| crystal | space group | functional | energy relative to the Fd-3m order [meV/atom] |
|---|---|---|---|
| TaNb | P4/mmm | PET-OMat-S (machine-learned potential) | -0.496 |
| TiW | Cmmm | EAM (force field) | -56.13 |